Computed values

formula & symmetry & system & functional & calculated maximum gap around the Fermi energy [eV] & calculated electronic gap between occupied and empty levels [eV] \\
\hline
MoSTe & - & W substituting for Mo (8-fold site) in a sheet, 1 in 12 & HISS & 1.805 & 1.805 \\
LiLuNiSn & F-43m & neutral O interstitial, 32-atom cell & HSE06 hybrid DFT & 0.268 & 0.268 \\